Computed values

compound; space group; case; method; remark; result
GeSi5; Imm2; +1% uniaxial strain along [001]; CHGNet 0.3.0 (machine-learned potential); -; "ΔE vs. the undeformed cell 0.296 meV atom⁻¹; uniaxial stress (tension positive) 0.464 GPa"
orthorhombic ordered Zr0.5Ti0.5O2; No. 31; (001) in-plane biaxial strain of +2%, no out-of-plane cell relaxation; PET-MAD-S 1.6 (machine-learned potential); -; "ΔE vs. the undeformed cell 11.83 meV atom⁻¹; mean in-plane stress (negative in compression) 4.812 GPa"
tetragonal ordered Mg0.5Zn0.5O; No. 115; ε_biax = +2% in the (001) plane; LDA; -; "ΔE vs. the undeformed cell 2.575 meV atom⁻¹; mean in-plane stress (negative in compression) 1.785 GPa"
Ga2AlP3; P3m1; +1.2% shear strain between [11-20] and [1-100]; PET-OMAD-S (machine-learned potential); -; "ΔE vs. the undeformed cell 0.458 meV atom⁻¹; shear stress 0.592 GPa"
monoclinic ordered Sb2S1.5Te1.5; No. 12; ε_biax = +0.75% in the (100) plane; MACE-MPA-0+D3(BJ) (machine-learned potential); -; "ΔE vs. the undeformed cell 0.576 meV atom⁻¹; mean in-plane stress (negative in compression) 0.422 GPa"
arsenic; -; atomically thin sheet, strained -1% along both in-plane axes; PBEsol; doubtful; ΔE vs. the undeformed cell 2.306 meV atom⁻¹
rhombohedral SnSb2S2Te2; No. 160; (0001) in-plane biaxial strain of +2.4%, no out-of-plane cell relaxation; rev-vdW-DF2; -; "ΔE vs. the undeformed cell 10.09 meV atom⁻¹; mean in-plane stress (negative in compression) 2.319 GPa"
Ga4AlAs4Sb; Imm2; -3.6% uniaxial strain along [001], other dimensions held; PBE; -; "ΔE vs. the undeformed cell 9.636 meV atom⁻¹; uniaxial stress (tension positive) -3.463 GPa"
orthorhombic Ga2AlPAs2; No. 44; under uniaxial strain of +2.4% in the [001] direction, other dimensions fixed; PBE; -; "ΔE vs. the undeformed cell 4.128 meV atom⁻¹; uniaxial stress (tension positive) 2.522 GPa"
hexagonal PbGe; No. 186; ε_biax = -0.75% in the (11-20) plane; PET-OMAD-S (machine-learned potential); -; "ΔE vs. the undeformed cell 0.774 meV atom⁻¹; mean in-plane stress (negative in compression) -0.504 GPa"
CoCu; P3m1; -0.75% biaxial strain in the (0001) plane; MEAM (force field); -; "ΔE vs. the undeformed cell 1.281 meV atom⁻¹; mean in-plane stress (negative in compression) -2.423 GPa"
hexagonal HfMo2N3; No. 187; ε_biax = -2.4% in the (0001) plane; PET-MAD-S 1.6 (machine-learned potential); -; "ΔE vs. the undeformed cell 18.54 meV atom⁻¹; mean in-plane stress (negative in compression) -12.25 GPa"